Simulation summary

| Crystal | Symmetry | Case | Theory | Remark | Result |
|---|---|---|---|---|---|
| TiNbSe2Te2 | P3m1, No. 156 | - | rVV10 | - | volume per atom 25.3 Å³ per atom |
| CBr2Se4 | Pna21, No. 33 | at 1 GPa | r²SCAN+D3(BJ) | - | lowest Γ-point phonon frequency excluding acoustic modes (imaginary reported as negative) 20.00 cm⁻¹ |
| PbCd2STe2 | Imm2, No. 44 | +1.5% biaxial strain in the (001) plane | PBEsol | - | calculated band gap 0.95 eV |
| BeNaAgSiSe4 | C2, No. 5 | - | SOGGA | doubtful: it includes the strain energy of another functional's geometry | formation enthalpy -0.49 eV atom⁻¹ |
| iron cobalt silicide Fe3CoSi4 | R3, No. 146 | +1.2% biaxial strain in the (0001) plane | PBEsol+DMFT | - | largest local d moment surviving at long times in the paramagnet 0.418 μ_B; max. instantaneous d moment 1.650 μ_B; m*/m_band 1.570 |
| LaCo12B6 | R-3m | - | r2SCAN | doubtful | formation enthalpy -0.26 eV atom⁻¹ |
| C8H26Al2N4 | P-1, No. 2 | - | GW (G₀W₀@PBE) | - | calculated band gap 5.98 eV |
| SrLa2SnO6 | R3 | +2% biaxial strain in the (0001) plane | HSE06 | - | calculated band gap 4.95 eV |
| tin bismuth zirconium oxide SnBi2ZrO6 | R3, No. 146 | +1.5% shear strain between [0001] and [1-100] | LDA | - | calculated band gap 1.68 eV |
| Hf3SSe2Te3 | P3m1, No. 156 | -0.8% biaxial strain in the (0001) plane | r²SCAN+rVV10 | - | lattice parameter along the a axis 3.800 Å; c lattice constant 19.50 Å; volumetric mass density 7.546 g/cm3; average nearest-neighbor distance ⟨d_NN⟩ 2.728 Å; minimum first-shell coordination distance d_min of Hf 2.540 Å; distance from hafnium to the furthest atom in its first coordination sphere 2.853 Å |
| MgGeN2 (magnesium germanium nitride) | R-3m, No. 166 | +1% uniaxial strain along [1-100], other dimensions held | r²SCAN+D3(BJ) | - | E_strained − E_unstrained 1.411 meV/atom; stress along the uniaxial loading direction (positive for tension) 4.801 GPa |
| Zr4PSe5 | C2/m, No. 12 | - | PET-OMat-S (machine-learned potential) | - | lowest Γ-point phonon frequency excluding acoustic modes (imaginary reported as negative) 68.44 cm⁻¹ |
| intermetallic WCoNi6 | P4/mmm, No. 123 | - | HSE06 | - | calculated band gap 0.00 eV |
| strontium cadmium yttrium telluride SrCd2YTe4 | P2/m, No. 10 | - | r²SCAN+SOC | - | volume per atom 32.2 Å³ per atom |
| FeCu3Ni3 | R3m | - | PET-OMat-S (machine-learned potential) | - | bulk elastic modulus 164 GPa |
| PbMgSn3Se2Te3 | Amm2, No. 38 | +1% biaxial strain in the (001) plane | PET-OMat-S (machine-learned potential) | - | volume per atom 31.1 Å³ per atom |